Simulation summary

formula & space group & system & functional & remark & result & measured \\
\hline
Ga2La4SiGe5 & #5 & - & SevenNet-0 (machine-learned potential) & doubtful: it relaxed to a cell whose proportions differ from the given one's by over 8% & volume 23.7 Å³/atom & - \\
GaIn3B2Sb6 & #156 & - & GGA-PBEsol & - & bulk modulus 53 GPa & - \\
TaGeP & #129 & - & r²SCAN+SOC & - & calculated band gap 0.00 eV & - \\
zinc-blende MgSe & F-43m & +3% biaxial strain in the (001) plane, other dimensions held & RS-DDH & - & calculated band gap 3.86 eV & unstrained MgSe (zincblende, F-43m): band gap 4.0 eV \\
AgTi & #51 & ε_biax = -2.4% in the (010) plane & GGA-PBEsol & doubtful & energy relative to the unstrained cell 6.688 meV/atom & - \\
ZnCuPdLa & #160 & - & PET-OMat-S (machine-learned potential) & - & shear modulus (Hill average) 26.86 GPa; Young's modulus (Hill average) 71.51 GPa; elastic constant C11 120.7 GPa; elastic constant C12 56.74 GPa; elastic constant C13 46.26 GPa; elastic constant C33 100.6 GPa & - \\
Zn2Cd2S3Se & #35 & uniaxially strained by +3.6% along [010], zero transverse strain & r²SCAN & - & mean distance to the nearest neighbour 2.446 Å; shortest distance from Zn to its first shell of neighbours 2.382 Å; longest distance from Zn to its first shell of neighbours 2.503 Å & - \\
PbZn4Te3Se2 & C2/m & - & HSE & - & volume 23.8 Å³/atom & - \\
GaCdCaSr & #216 & - & HSEsol & - & lowest optical phonon at the zone centre (negative if imaginary) 62.49 cm⁻¹ & - \\
CaSrPBr & #160 & - & GGA-PBEsol & - & elastic constant C13 20.54 GPa; elastic constant C33 51.87 GPa; elastic constant C44 19.51 GPa; Poisson's ratio (Hill average) 0.248; longitudinal speed of sound in a polycrystal 4.277 km/s; transverse speed of sound in a polycrystal 2.475 km/s & - \\
2H-BaNiO3 & P63/mmc & +1.5% biaxial strain in the (10-10) plane, other dimensions held & vdW-DF-C09 & - & energy relative to the unstrained cell 4.859 meV/atom; mean in-plane stress, positive in tension 3.862 GPa & - \\
In2Tl3Cl2Br3 & #8 & ε_biax = -1.2% in the (001) plane & GGA-PBEsol & - & volume 33.1 Å³/atom & - \\
CdLi2SiSe4 & #82 & ε_[100] = -2.4%, uniaxial & r²SCAN & - & volume 24.1 Å³/atom & - \\
RbK3Na2As2 & P3m1 & -3% uniaxial strain along [11-20] & PET-OMat-S (machine-learned potential) & - & lowest optical phonon at the zone centre (negative if imaginary) 46.99 cm⁻¹ & - \\
CdGe2ZnO4 & #6 & - & MACE-MPA-0 (machine-learned potential) & doubtful: the cell is unstable against strain in DFT & bulk modulus 37 GPa & - \\
Sc2MgN & #166 & - & MACE-MPA-0 (machine-learned potential) & - & lowest optical phonon at the zone centre (negative if imaginary) 106.4 cm⁻¹ & - \\